Computed values

When the removal of one surface atom as H2O(g) on otherwise bare Y2O3(111) slab in the bixbyite structure carrying 4.6 adsorbed HCl per nm² (1.94 nm² cell) is calculated with RPBE//r2SCAN+rVV10 (remark: not checked against measurements; a rebuilt layer, which a real surface needn't reach; an upper bound), the removal energy (at the easiest site found, with any ligands taken from the surface) is 0.80 eV.